Calculated properties

Crystal & System & Functional & Remark & Result \\
\hline
a-InGaZnO$_{4}$ & O atom (bonded to 2 In, 1 Ga and 1 Zn; 2.77 Å from the defect) at an O vacancy holding one H (charge +1; as H on metal; the missing O was bonded to 3 In; nearest metals In at 2.0 Å, In at 2.1 Å, In at 2.3 Å, Zn at 3.1 Å and In at 3.1 Å) & DFT-r2SCAN & such values missed their lab check; a learned potential made the glass & nuclear quadrupole coupling constant C_Q of ¹⁷O -2.11 MHz; asymmetry parameter η of the electric field gradient tensor 0.47 \\
gaseous HfMe2⁻ & doublet, anion of: dimethylhafnium & ωB97X-D3(BJ) & - & center-to-ligand Hf-C separation 2.241 Å; C–Hf–C interatomic angle 133 deg \\
a-SiO$_{2}$ (4.1 OH/nm²) & tetrakis(dimethylamido)zirconium adsorbed on a full inhibitor layer of acetic acid (bound by AcOH + OH* → C2H3O2* + H2O; 3.4 per nm²), less one molecule per cell,, A = 1.45 nm² per cell & transition-state theory on r²SCAN+rVV10 & not checked against measurements; one patch of a glass that a learned potential made; the slab has a lower form; with estimated vibrations & log10 of the molecular desorption rate constant in s⁻¹ at 150 °C 11.5 \\
the bcc Mo(110) / 10.7 O atoms per nm² / bcc Mo(110) junction & listed from the bottom up, close-packed rows parallel & DFT-PBEsol & the same calculation in r2SCAN missed its lab check; an idealized interface & W$_{sep}$ at the weakest cut 1.97 J/m² \\
splitting of CCC(C)CCHCO* into co-products CHCC(C)CC* and CO* on the (10-11) face of ruthenium & - & rev-vdW-DF2 & - & stretched C–C distance of the dissociating bond in the transition state 1.60 Å; magnitude of the imaginary frequency at the transition state in the rigid-slab approximation 82 1/cm; net charge on the adsorbate at the saddle point (Bader partitioning) -1.72 e; ZPE correction to E$_{a}$,fwd -0.07 eV \\
clean monoclinic HfO$_{2}$(-111) surface & surface Hf atom (bonded to 6 O and H, and to C of the adsorbate; 1.5 Å below the adsorbate-free surface's top heavy atom) beside intact adsorbed Hf(NEtMe)4, coverage 0.76 × 10¹⁴ cm⁻² & r²SCAN on r²SCAN+rVV10 geometries & - & atoms-in-molecules (AIM) charge on Hf in the ground state 2.60 e; net Bader charge of the core-ionized hafnium atom, core-hole charge included 2.72 e \\
H-terminated Si(111) with one H per top-layer Si atom & etch step (*Si)SiH3 → *SiH + SiH2(g) (SiH2 leaving), surface area of 1.15 nm² per cell & HSE06-D3(BJ)//r²SCAN+rVV10 & r2SCAN+rVV10 missed its lab check on desorption; a structure isn't fully relaxed & reaction energy to the separated products 3.06 eV \\